Simulation summary

When the transition state of the gas-phase reaction Ru(C2H5)Cp(CO)2 + cyclo[OSiH2OSiH2OSiH2] → Ru(OSiH2OSiH2OSiH2CH2CH3)Cp(CO)2 (singlet path; second reactant: a molecular model of a siloxane ring of three Si; surface modeled: silica) is calculated with ωB97X-D3(BJ), the Si-C distance (forming bond) is 1.95 Å and the Si-C Mayer bond order (forming bond) is 0.94.
We ran LAK on r2SCAN geometries on an O atom (bonded to 2 Ga and 1 Zn; to 1 In, 2 Ga and 1 Zn without the defect; 3.03 Å from the defect) at an O vacancy holding two H (charge +2; as one H on metal and a hydroxyl; the missing O was bonded to 2 In and 1 Zn; nearest metals In at 2.0 Å, In at 2.3 Å, Zn at 2.7 Å, Ga at 3.4 Å and Ga at 3.6 Å) in amorphous InGaZnO4 (remark: such values missed their lab check; a learned potential made the glass; the structure isn't a minimum in HSE06) and found that its quadrupole coupling C_Q of ¹⁷O is 4.35 MHz.
When tetrakis(dimethylamido)hafnium adsorbed on a full inhibitor layer of (dimethylamino)trimethylsilane (bound by SiMe3(NMe2) → SiC5H14N* + ½ H2; 2.0 per nm²) on clean W(110) (in-plane cell area 1.48 nm², pressure of the gas 10 Pa) is calculated with transition-state theory on r2SCAN+rVV10 (remark: not checked against measurements; with estimated vibrations), the log10 of the equilibrium fractional coverage by the intact molecule, ignoring reactions (250 °C) is -9.4.
We ran optB88-vdW//rev-vdW-DF2 on SiCl2I2 adsorbed on Si-terminated PtSi(011) (axes b < a < c) (remark: the same calculation in rev-vdW-DF2 missed its lab check; a pose with a barely broken bond is lower; some starts fell apart, so it may be short-lived) and found that its adsorption energy (negative if bound) is -0.71 eV and its formation energy (against HCl(g), SiH4(g), HI(g) and H2(g)) is -3.67 eV.
We ran r2SCAN on a freestanding 1.41 nm thick membrane with (110) surface orientation, made of copper dialuminide (space group I4/mcm) ([1-1-1] transport at 300 K, 13-atomic-layer slab with two Al-terminated surfaces, each cleaved 1.35 Å above the underlying Al layer) (remark: not checked against measurements) and found that its ballistic conductance per width is 14.1 G₀/nm, its ballistic conductance per cross-sectional area is 0.776 ×10¹⁵ S/m², its ratio to the bulk's ballistic conductance per area is 0.812 and its ratio to the bulk's conductivity (at the same constant relaxation time) is 0.646.
When wurtzite AlN with Sc on 25% of the cation sites ((0001) film at 0% biaxial strain, one quasi-random Al36Sc12N48 cell, uniform polarization reversal through the layered hexagonal structure) is calculated with r2SCAN+rVV10 (remark: not checked against measurements), the switching barrier is 282.2 meV per formula unit and the energy of the reversed state relative to the start, with the dopants left in place is 4.0 meV per formula unit.
We ran rev-vdW-DF2 on a (210)-oriented surface of scandium trialuminide (space group Pm-3m) (outer planes as cut: Al2/AlSc/Al2/AlSc at depths of 0.0/0.9/1.8/2.7 Å) (remark: not checked against measurements) and found that its work function is 4.64 eV.
We ran LAK on r2SCAN geometries on an O atom (bonded to 2 In and 1 Zn; to 3 In and 1 Zn without the defect; 3.89 Å from the defect) at interstitial H (charge +1; as a hydroxyl; nearest metals In at 2.6 Å, In at 2.7 Å, In at 2.8 Å, Ga at 2.8 Å and In at 2.9 Å) in In-Ga-Zn oxide (amorphous, 3:1:2 metal atomic ratio) (remark: such values missed their lab check; a learned potential made the glass) and found that its quadrupole coupling C_Q of ¹⁷O is 3.63 MHz.
We ran r2SCAN+rVV10 on an MFM capacitor at 0 V (ferroelectric: Pca21 Hf0.5Zr0.5O2 (001), both electrodes: Ir (001)) (8 cation planes thick, ordered alloy, fcc Ir strained to fit the film, abrupt single-domain model, polarization counted from cubic fluorite, at the interface that the polarization points toward) (remark: not checked against measurements; the electrode is strained by up to 7.4%; an electrode reconstructed) and found that its distance from the film's outermost cations to the electrode's first plane is 2.35 Å, its buckling of the electrode's first plane is 0.40 Å, its Bader charge of the nearer half of the electrode is -2.45 e/nm², its mean Bader charge of the film's outermost O is -1.17 e and its greatest height of the film's O beyond its outermost cations is 0.18 Å.
We ran LAK on r2SCAN geometries on ZnO in the P63mc structure containing 8.8×10²⁰ niobium impurities per cubic centimeter on 2.08% of the zinc lattice positions (periodic array of neutral dopants, at the undoped r2SCAN lattice, site symmetry m, no spin-orbit coupling) (remark: not checked against measurements; another form is close in energy, and other methods may prefer it) and found that its mean energy of the third-lowest majority-spin Nb d level in the conduction band (above the valence band edge) is 4.56 eV, its bottom of the third-lowest majority-spin Nb d level in the conduction band (above the valence band edge) is 4.16 eV, its top of the third-lowest majority-spin Nb d level in the conduction band (above the valence band edge) is 4.86 eV, its filling of the third-lowest majority-spin Nb d level in the conduction band is 0.0 % and its share on Nb of the third-lowest majority-spin Nb d level in the conduction band is 48 %.
We ran harmonic transition-state theory on optB88-vdW//rev-vdW-DF2 on CH3NC(a) → CH2NC(a) + H(a) on CoSi(100)-Co/Si (remark: the same calculation in rev-vdW-DF2 missed its lab check on barriers) and found that its log10 of the forward rate constant in s⁻¹ (200 °C) is 0.4, its log10 of the forward rate constant in s⁻¹ (300 °C) is 2.3, its log10 of the forward rate constant in s⁻¹ (400 °C) is 3.6 and its log10 of the backward rate constant in s⁻¹ (300 °C, per site at unit coverages) is 8.6.
We ran LC-ωPBE-D3(BJ)/SMD//B3LYP-D4 on the aqueous cleavage of the Si-O bond of Si(OH)3-OPO(OH)2 (a cluster model of phosphosilicate glass) by water (helped by H3PO4) (associative attack at 1 molar etchant, with 3 more water molecules included explicitly) (remark: this method missed its lab check; the change with temperature is unreliable) and found that its log10 of the Eyring rate per bond in s⁻¹ (80 °C, 1 mol/L of etchant) is 5.9 and its log10 of the Eyring rate per bond in s⁻¹ (160 °C, 1 mol/L of etchant) is 5.1.